| formula | space group | method | result |
|---|---|---|---|
| Pt8Ge2B | #12 | DFT-r2SCAN | colour CIELAB (L*) 78; colour CIELAB (a*) 2; colour CIELAB (b*) 3; colour CIELAB (C*) 4 |
| Sn2AgSr3 | #62 | DFT-r2SCAN | states at the Fermi level per eV per atom of its element (Sr 4d) 0.44; states at the Fermi level per eV per atom of its element (Ag 4d) 0.11; states at the Fermi level per eV per atom of its element (Sn 5s) 0.011; states at the Fermi level per eV per atom of its element (Sn 5p) 1.44 |